First-principles data

compound, space group, method, result
Pu2Rh2In, No. 127, r²SCAN, J_s 1.08 T; P(E_F) 65 %
AlTi2Te4, No. 12, r²SCAN, J_s 0.18 T; P(E_F) 62 %
Ba2CuMgV2F14, No. 15, r2SCAN+U, J_s 0.13 T
Na2LaHgF8, No. 2, r²SCAN, J_s 0.068 T
MnGaSe3, No. 36, r2SCAN+rVV10, J_s 0.41 T; P(E_F) 100 %
ZrFe5Ga7, No. 44, r²SCAN, J_s 0.72 T; P(E_F) -21 %
NiCr5S8, P2/m, r²SCAN, J_s 0.70 T; P(E_F) 100 %
Ba4GaGe3, No. 25, r²SCAN, J_s 0.025 T; P(E_F) -34 %